First-principles data

| Formula | Symmetry | System | Theory | Result |
|---|---|---|---|---|
| Na<sub>2</sub>PbNiO<sub>4</sub> | #15 | - | r2SCAN+U | mean atomic volume 11.8 A^3/atom |
| ZnSnN2 | P-4m2 | (113) surface | DFT (r2SCAN) | surface formation energy 1.92 J m-2 |
| Sc<sub>7</sub>B<sub>10</sub>S<sub>2</sub>(10-17) slab | #187 | - | DFT (r2SCAN) | surface formation energy 1.88 J m-2 |
| Rb<sub>2</sub>TlCdGaSe<sub>4</sub> | #19 | - | DFT (r2SCAN) | ρ 5.02 g/cc; formation energy with respect to competing phases 16 meV/atom; E<sub>coh</sub> 2.95 eV per atom |